Simulation summary

Calculations on orthorhombic KVO₃ [Pbcm, #57] with r2SCAN yield a magnetic moment per atom of 0.00 μB/atom.

With r²SCAN+rVV10, we obtain for cubic PaB₁₂ [Fm3̄m, #225] a magnetic moment per atom of 0.00 μB/atom.

Calculations on triclinic Ag₁₆Sn₇RuTe₈S₁₆ [P1, #1] with r²SCAN+rVV10 yield a magnetic moment per atom of 0.00 μB/atom.

With r²SCAN+rVV10, we obtain for orthorhombic RbLuZnS₃ [Cmcm, #63] a magnetic moment per atom of 0.00 μB/atom.